Calculated properties

When a substitutional Bi dopant in diamond cubic elemental silicon (charge 0, spin 1/2, about Td symmetry, nucleus: Si with 4 Si at 2.36 Å, 6.8 Å from the atom with the most spin, mean of 4 alike) is calculated with PBEsol on HSE06 geometries (remark: the cell is far too small for this state; the isotropic part lacks core polarization), the isotropic part of the ²⁹Si hyperfine tensor is -8.14 MHz and the axial spin-dipolar term b of the ²⁹Si A-tensor (A∥ = a_iso + 2b) is -0.10 MHz.

We ran DD-PBE0 on HSE06 geometries on a complex of P substituting for C and Mg substituting for Si in 4H-carborundum (4H polytype, charge 0, spin 1/2, on the quasi-cubic site of C and the quasi-cubic site of Si, about Cs symmetry, nucleus: Si with 3 C at 1.86 to 1.88 Å and 1 P at 2.15 Å, 5.21 Å from the atom with the most spin) (remark: the isotropic part lacks core polarization) and found that its isotropic part of the ²⁹Si hyperfine tensor is -3.33 MHz and its axial spin-dipolar term b of the ²⁹Si A-tensor (A∥ = a_iso + 2b) is -2.20 MHz.

We ran HSE06 on a complex of B substituting for Si and B substituting for Si in sinoite (disilicon dinitride oxide) (charge -1, spin 1/2, about C1 symmetry, nucleus: Si with 1 O at 1.62 Å and 3 N at 1.71 to 1.79 Å, 1.79 Å from the atom with the most spin) (remark: the isotropic part lacks core polarization) and found that its isotropic part of the ²⁹Si hyperfine tensor is 33.3 MHz and its axial spin-dipolar term b of the ²⁹Si A-tensor (A∥ = a_iso + 2b) is -0.55 MHz.

We ran DD-PBE0 on HSE06 geometries on Ag on Si's site in β-Si3N4 [P63/m] (charge +1, spin 2, about Cs symmetry, nucleus: Si with 4 N at 1.69 to 1.74 Å, 3.6 Å from the atom with the most spin, mean of 2 alike) (remark: the ground state is unsure; the isotropic part lacks core polarization) and found that its isotropic part of the ²⁹Si hyperfine tensor is 5.69 MHz and its axial spin-dipolar term b of the ²⁹Si A-tensor (A∥ = a_iso + 2b) is 0.24 MHz.

When a complex of Zr substituting for Si and Hf substituting for Si in α-quartz silicon(IV) oxide [No. 154] (charge +1, spin 1/2, about C1 symmetry, nucleus: Si with 4 O at 1.61 Å, 4.21 Å from the atom with the most spin) is calculated with HSE06 (remark: the isotropic part lacks core polarization), the isotropic part of the ²⁹Si hyperfine tensor is -0.73 MHz and the axial spin-dipolar term b of the ²⁹Si A-tensor (A∥ = a_iso + 2b) is -0.26 MHz.